DFT results

Crystal  Symmetry  Theory  G [GPa]  Young's modulus [GPa]
yttrium titanium fluoride YTiF7  Pmmn, no. 59  r²SCAN+rVV10  27  70
Mn-Ir compound MnIr3  R-3m, no. 166  r²SCAN  181  449
K2Mg2TeO6  C2/m, no. 12  r²SCAN  47  118
rhodium gallium arsenide Rh2GaAs  Pmn21, no. 31  r²SCAN  65  173
barium titanium rhenium oxide Ba5Ti8ReO23  P1, no. 1  r²SCAN+U  82  204
Zr2SBr2  P63/mmc  r²SCAN+D4  22  58
LiMnMoO4F  C2/c, no. 15  r²SCAN  21  56
mercury cadmium oxide HgCdO2  P21/c, no. 14  r²SCAN+rVV10  28  73
CaReSiO5  C2/c, no. 15  r²SCAN  51  136
spinel Y2MgTe4  -  r²SCAN  15  41
ZrTiCrMn3  P63mc  r²SCAN  71  154
La-Mn-Al compound LaMn4Al8  I4/mmm, no. 139  r²SCAN  73  172
magnesium metavanadate (MgV2O6)  Cmce, no. 64  r²SCAN+rVV10  38  90
magnesium scandium sulfide (MgSc2S4)  C2/m, no. 12  r²SCAN  46  117
Nb-Fe-Zn compound Nb2Fe3Zn  P63/mmc, no. 194  r²SCAN  75  196
Mn2FeRuO6  R3  r²SCAN+U  68  180